Formula	Space group	Theory	Direction-averaged plasma frequency [eV]	experiment
La2PBr2	P-3m1	r2SCAN, from the Fermi surface	2.90	-
rock-salt titanium nitride	Fm3̄m	r2SCAN, from the Fermi surface	7.86	plasma energy = 7 eV